Calculated properties

pristine monoclinic HfO₂(1̄11), Mo atom (bonded to O and 4 Cl, and to O of the surface) of intact adsorbed MoOCl4, adsorbate coverage of 0.76 per nm²
functional: r2SCAN ΔSCF on r2SCAN+rVV10 geometries
remark: not checked against measurements; less sure for a transition metal in a compound
initial-state Mo 3d5/2 binding-energy shift referenced to Mo with one O and 4 Cl neighbors in gas-phase MoOCl₄: -0.71 eV